Calculated properties

DFT-r2SCAN run on La3BiO7 (Cmcm), (001) surface, ending in 2 O over LaBi, from the bulk band edges finished: electron affinity = 4.04 eV
DFT-r2SCAN run on Ti₄N (Cmmm), (201) surface plane, Ti termination above Ti₂N finished: outer atoms move out from slab middle (Ti) = -0.17 Å
r2SCAN with HSE06 band edges run on rhombohedral LaOF, hydrogen interstitial defect, in the growth limit that most favours this defect finished: formation energy with Fermi level in mid gap = 1.26 eV
DFT-HSE06 run on Tm₂BaS₄ (Pnma), (101) surface plane, S termination above Tm, from the bulk band edges (remark: 4f levels left out) finished: ionization energy = 6.39 eV
DFT-r2SCAN run on LaTiGe (P4/nmm), La and Ti on each other's sites, charge: 0 finished: energy to exchange two nearby atoms = 2.64 eV
DFT-r2SCAN run on Sr₃As₂O₈ (R3̄m), (101̄1) surface plane, a half-occupied layer of Sr termination above Sr and O finished: surface energy = 0.77 J/m²
r2SCAN+rVV10 run on chalcopyrite SnCdP₂ (I4̄2d) finished: energy above hull = 0.0 meV/atom, cohesive energy = 3.14 eV/atom, density = 4.82 g/cm³, formation energy with spin-orbit coupling = -0.162 eV/atom; vs measured: density = 4.85 g/cm³ (chalcopyrite, 298 K, X-ray), formation enthalpy = -89.8 kJ/mol
DD-RSH-CAM run on CdP₂ (I4₁22), phosphorus vacancy (remark: further charges may be stable) finished: transition level above valence band (+1/-1) = 1.37 eV, transition level below conduction band (+1/-1) = 0.08 eV
r2SCAN with HSE06 band edges run on NdI₃O₉ (P2₁/c), lithium interstitial defect, in equilibrium with the competing phases the host would decompose into (remark: further charges may be stable) finished: formation energy with Fermi level in mid gap = 1.18 eV
DFT-r2SCAN run on Cu₁.₉₁₇Ag₁.₀₈₃PSe₄ (Pmn2₁), chemically disordered alloy finished: mean nearest neighbour distances (Cu–Se) = 2.42 Å, mean nearest neighbour distances (Ag–Se) = 2.64 Å
DD-RSH-CAM run on 3C-SiC (F4̄3m), tungsten atom occupying a silicon lattice site finished: emission width at 300 K (electron capture at charge +2) = 0.46 eV
DFT-r2SCAN run on Fe3N2 (Pbcm) finished: computed band gap = 0.00 eV